Simulation summary

compound & functional & remark & energy barrier measured from the isolated adsorbed reactants [eV] \\
\hline
ligand-elimination step RuCl* + H* → Ru* + HCl* on Ru(0001) & optB88-vdW//rev-vdW-DF2 & the same calculation in rev-vdW-DF2 missed its lab check; probably too high; only an estimate, as no saddle converged & 1.91 \\